Within r²SCAN, an unsupported (001) film with a thickness of 1.77 nm, made of tetragonal niobium monoarsenide (NbAs) (I41md, No. 109) (12 atomic layers, unlike faces with the top one Nb-terminated, with 8.3 O atoms/nm² adsorbed in an ordered layer on the top face) is found to have a geometry-optimised interlayer separation (layers 1 and 2 from the top) of 1.204 Å, a geometry-optimised interlayer separation (layers 2 and 3 from the top) of 1.913 Å and a geometry-optimised interlayer separation (layers 3 and 4 from the top) of 0.995 Å.
Within r²SCAN, a free-standing 2.98 nm thick (0001) film of WC (P-6m2) (21 atomic layers, both faces W-terminated) is found to have a geometry-optimised interlayer separation (layers 1 and 2 from the top) of 1.355 Å, a geometry-optimised interlayer separation (layers 2 and 3 from the top) of 1.447 Å and a geometry-optimised interlayer separation (layers 3 and 4 from the top) of 1.410 Å.
Within r²SCAN, an unsupported (100) film with a thickness of 0.77 nm, made of orthorhombic nickel monosilicide (NiSi) (Pnma, No. 62) (12 atomic layers, both faces Si-terminated and cut 0.87 Å above the next Ni layer, with 5.4 N atoms/nm² adsorbed in an ordered layer on the top face) (remark: partly reconstructed from the ideal cut) is found to have a geometry-optimised interlayer separation (layers 1 and 2 from the top) of 1.289 Å, a geometry-optimised interlayer separation (layers 2 and 3 from the top) of 0.267 Å and a geometry-optimised interlayer separation (layers 3 and 4 from the top) of 0.822 Å.
An unsupported (101) film with a thickness of 1.12 nm, made of tetragonal copper dialuminide (CuAl2) (I4/mcm, No. 140) (18 atomic layers, both faces Al-terminated and cut 0.34 Å above the next Cu layer) was studied in r²SCAN (remark: partly reconstructed from the ideal cut), where its geometry-optimised interlayer separation (layers 1 and 2 from the top) equals 0.263 Å, its geometry-optimised interlayer separation (layers 2 and 3 from the top) equals 0.385 Å and its geometry-optimised interlayer separation (layers 3 and 4 from the top) equals 1.149 Å.
Within r²SCAN, an unsupported (111) film with a thickness of 0.73 nm, made of cubic molybdenum (Mo) (Im-3m, No. 229) (8 atomic layers, with 5.8 Cl atoms/nm² adsorbed in an ordered layer on the top face) is found to have a geometry-optimised interlayer separation (layers 1 and 2 from the top) of 0.794 Å, a geometry-optimised interlayer separation (layers 2 and 3 from the top) of 0.892 Å and a geometry-optimised interlayer separation (layers 3 and 4 from the top) of 0.834 Å.
An unsupported (101) film with a thickness of 2.97 nm, made of tetragonal tungsten silicide (WSi2) (I4/mmm, No. 139) (30 atomic layers, both faces Si-terminated and cut 0.99 Å above the next W layer) was studied in r²SCAN, where its geometry-optimised interlayer separation (layers 1 and 2 from the top) equals 0.963 Å, its geometry-optimised interlayer separation (layers 2 and 3 from the top) equals 0.863 Å and its geometry-optimised interlayer separation (layers 3 and 4 from the top) equals 1.016 Å.
Within r²SCAN, an unsupported (111) film with a thickness of 1.86 nm, made of cubic nickel disilicide (NiSi2) (Fm-3m, No. 225) (18 atomic layers, both faces Si-terminated and cut 0.78 Å above the next Ni layer) is found to have a geometry-optimised interlayer separation (layers 1 and 2 from the top) of 0.712 Å, a geometry-optimised interlayer separation (layers 2 and 3 from the top) of 0.698 Å and a geometry-optimised interlayer separation (layers 3 and 4 from the top) of 1.589 Å.
Within r²SCAN, an unsupported (11-20) film with a thickness of 0.27 nm, made of hexagonal ruthenium metal (Ru) (P63/mmc, No. 194) (2 atomic layers) (remark: magnetic here, unlike the bulk, perhaps spuriously) is found to have a geometry-optimised interlayer separation (layers 1 and 2 from the top) of 1.002 Å.
An unsupported (10-10) film with a thickness of 1.19 nm, made of hexagonal osmium (Os) (P63/mmc, No. 194) (10 atomic layers, both faces Os-terminated and cut 0.79 Å above the next layer) was studied in r²SCAN (remark: magnetic here, unlike the bulk, perhaps spuriously), where its geometry-optimised interlayer separation (layers 1 and 2 from the top) equals 0.658 Å, its geometry-optimised interlayer separation (layers 2 and 3 from the top) equals 1.587 Å and its geometry-optimised interlayer separation (layers 3 and 4 from the top) equals 0.773 Å.
An unsupported (111) film with a thickness of 0.62 nm, made of cubic copper (Cu) (Fm-3m, No. 225) (3 atomic layers, with 9 Cl atoms/nm² adsorbed in an ordered layer on the top face) was studied in r²SCAN, where its geometry-optimised interlayer separation (layers 1 and 2 from the top) equals 2.032 Å and its geometry-optimised interlayer separation (layers 2 and 3 from the top) equals 2.051 Å.
Within r²SCAN, an unsupported (100) film with a thickness of 1.82 nm, made of cubic tantalum metal (Ta) (Im-3m, No. 229) (11 atomic layers) is found to have a geometry-optimised interlayer separation (layers 1 and 2 from the top) of 1.432 Å, a geometry-optimised interlayer separation (layers 2 and 3 from the top) of 1.649 Å and a geometry-optimised interlayer separation (layers 3 and 4 from the top) of 1.699 Å.
Within PBEsol, an unsupported (111) film with a thickness of 0.8 nm, made of cubic cobalt metal (Co) (Fm-3m, No. 225) (4 atomic layers) is found to have a geometry-optimised interlayer separation (layers 1 and 2 from the top) of 1.927 Å, a geometry-optimised interlayer separation (layers 2 and 3 from the top) of 2.057 Å and a geometry-optimised interlayer separation (layers 3 and 4 from the top) of 1.927 Å.
An unsupported (111) film with a thickness of 1.07 nm, made of cubic nickel monoaluminide (NiAl) (Pm-3m, No. 221) (13 atomic layers, both faces Al-terminated, with 7.1 H atoms/nm² adsorbed in an ordered layer on the top face) was studied in r²SCAN, where its geometry-optimised interlayer separation (layers 1 and 2 from the top) equals 0.645 Å, its geometry-optimised interlayer separation (layers 2 and 3 from the top) equals 0.903 Å and its geometry-optimised interlayer separation (layers 3 and 4 from the top) equals 0.816 Å.
An unsupported (111) film with a thickness of 0.71 nm, made of cubic elemental silver (Ag) (Fm-3m, No. 225) (3 atomic layers) was studied in r²SCAN, where its geometry-optimised interlayer separation (layers 1 and 2 from the top) equals 2.352 Å and its geometry-optimised interlayer separation (layers 2 and 3 from the top) equals 2.352 Å.
Within r²SCAN, an unsupported (110) film with a thickness of 0.67 nm, made of cubic wolfram (W) (Im-3m, No. 229) (3 atomic layers, with 7 O atoms/nm² adsorbed in an ordered layer on the top face) is found to have a geometry-optimised interlayer separation (layers 1 and 2 from the top) of 2.211 Å and a geometry-optimised interlayer separation (layers 2 and 3 from the top) of 2.179 Å.
Within PBEsol, an unsupported (110) film with a thickness of 2.99 nm, made of cubic cobalt monoaluminide (CoAl) (Pm-3m, No. 221) (15 atomic layers) is found to have a geometry-optimised interlayer separation (layers 1 and 2 from the top) of 2.012 Å, a geometry-optimised interlayer separation (layers 2 and 3 from the top) of 1.991 Å and a geometry-optimised interlayer separation (layers 3 and 4 from the top) of 1.996 Å.